Crystal & Space group & System & Functional & Remark & Result \\
\hline
Sc$_{3}$As$_{2}$ & Pnma & - & DFT (r2SCAN) & - & bulk modulus K 91 GPa \\
Sn$_{3}$ZnNi$_{4}$Ta$_{2}$Hf$_{2}$ & P$\bar{4}$2m & - & DFT (r2SCAN) & - & magnetization M 0.00 μ_B/atom \\
Sn$_{2}$CsBr$_{5}$ & I4/mcm & (211) slab & r2SCAN+rVV10 & - & specific surface energy 0.24 J/m² \\
Rh$_{3}$TlO$_{6}$ & Cmcm & (001) slab & RPBE & relaxed again to a volume 10% larger than its try's & NH$_{3}$ adsorption energy (RPBE) -0.32 eV \\